Simulation summary

* fluorinated monoclinic HfO2(-111), with 18.3 F per nm², etch step HBr(g) → Br (on 1 Hf) + H (on 1 O), with the surface's Hf-F and Hf-F formed, and O-Hf and Hf-F parted (HBr splitting its H-Br bond, starting over Hf and O), 1.31 nm² cell: ωB97M-V//r²SCAN+rVV10 (remark: not checked against measurements; a higher saddle may lie on the way; the saddle covers only a later part of the step; the surface is metastable, as it has a lower form) activation energy from the adsorbed state 1.12 eV, TS energy relative to separated reactants 0.76 eV, max_(i<j) (Ej − Ei) along the reaction path 1.12 eV
* amorphous SiO2 with 4.1 OH per nm², band of the O-H stretch of hydrogen-bonded OH bonded to Si (the lower in wavenumber of 2 such; one mode per cell) at the reacting site before the step O-H* + O-Si(nPr)Cl2* → (O)2Si(nPr)Cl* + HCl (earlier: Si(nPr)Cl3 binds at O-H and loses Cl as HCl), 1.5 nm² cell: rev-vdW-DF2 (remark: one small patch, and a learned potential made the glass) mean bond length ⟨r⟩ of the stretching bonds 0.989 Å